Computed values

optB88-vdW run on Hf2Se3 (Cc), S substituting for Se (site 3 of 6), 1 in 24 finished: density of states N(E) averaged over approximately EF ± 0.4 eV = 0.442 states/eV per atom
r2SCAN+SOC run on AuCu4Si (C2/m), neutral V_Si center, 24-site supercell (remark: doubtful) finished: density of states N(E) averaged over approximately EF ± 0.4 eV = 0.286 states/eV per atom
r2SCAN+rVV10 run on Cs2MoBr6 (Fm-3m) finished: density of states N(E) averaged over approximately EF ± 0.4 eV = 0.429 states/eV per atom, spin polarization ratio near the Fermi energy = 99.86 %, maximum atom-resolved spin moment = 1.705 μ_B
hybrid DFT (HSE06) run on Co2Ru4Ni6Cu3 (C2/m) finished: density of states N(E) averaged over approximately EF ± 0.4 eV = 0.405 states/eV per atom, spin polarization ratio near the Fermi energy = -0.80 %, maximum atom-resolved spin moment = 2.201 μ_B
hybrid DFT (HSE06) run on Hf3Co3Ga (Cmcm), neutral Hf vacancy (6-fold site), 42-atom cell finished: density of states N(E) averaged over approximately EF ± 0.4 eV = 0.486 states/eV per atom
vdW-DF-cx run on Y2FePt3Ge4 (P-4m2), Pd_Pt center (4-fold site), site fraction 1/12 finished: density of states N(E) averaged over approximately EF ± 0.4 eV = 0.546 states/eV per atom
hybrid DFT (HSE06) run on PtTe2 (P-3m1), Fe_Pt center, site fraction 1/9 finished: density of states N(E) averaged over approximately EF ± 0.4 eV = 0.202 states/eV per atom
MS1 run on MgZrCo2 (Fm-3m), neutral Co_Zr center, 32-site supercell (remark: doubtful) finished: density of states N(E) averaged over approximately EF ± 0.4 eV = 0.518 states/eV per atom, spin polarization ratio near the Fermi energy = -3.78 %, total spin moment ms of the cell = 2.64 μ_B, maximum atom-resolved spin moment = 1.949 μ_B
DFT (r2SCAN) run on La2Pd4AgSb3 (P-4m2), neutral Sb vacancy (5-fold site), 30-atom cell finished: density of states N(E) averaged over approximately EF ± 0.4 eV = 0.442 states/eV per atom
hybrid DFT (HSE06) run on Zr6SiSb2 (P31m), Ta_Zr center (12-fold site), site fraction 1/18 finished: density of states N(E) averaged over approximately EF ± 0.4 eV = 0.494 states/eV per atom
hybrid DFT (HSE06) run on Cu2HgSnSe2Te2 (Fmm2), neutral V_Cu center, 32-site supercell finished: density of states N(E) averaged over approximately EF ± 0.4 eV = 0.273 states/eV per atom
DFT (PBEsol) run on Mn3FeC4 (Pmm2) finished: density of states N(E) averaged over approximately EF ± 0.4 eV = 0.750 states/eV per atom, spin polarization ratio near the Fermi energy = -22.06 %, GH = 78.36 GPa, Young's modulus (Voigt–Reuss–Hill average) = 214.9 GPa, ω_max(Γ) of the simulation cell = 696.5 1/cm, maximum atom-resolved spin moment = 1.004 μ_B
DFT (PBEsol) run on WRu3CoSi5 (P4mm), Mn_Ru center (next to 1 Co, 4 Ru, 8 Si and 1 W), site fraction 1/12 finished: density of states N(E) averaged over approximately EF ± 0.4 eV = 0.477 states/eV per atom
DFT (r2SCAN) run on Ta3WCu4Al4 (Cm), neutral Ta vacancy (next to 5 Al, 7 Cu, 3 Ta and 1 W), 36-atom cell finished: density of states N(E) averaged over approximately EF ± 0.4 eV = 0.434 states/eV per atom
DFT (PBEsol) run on W3Au (Pm-3n) finished: density of states N(E) averaged over approximately EF ± 0.4 eV = 0.687 states/eV per atom
DFT-LDA run on rutile VO2 (P42/mnm), Ru_V center, doped with 12.5% ruthenium finished: density of states N(E) averaged over approximately EF ± 0.4 eV = 0.566 states/eV per atom, spin polarization ratio near the Fermi energy = 50.18 %, total spin moment ms of the cell = 4.619 μ_B, maximum atom-resolved spin moment = 0.854 μ_B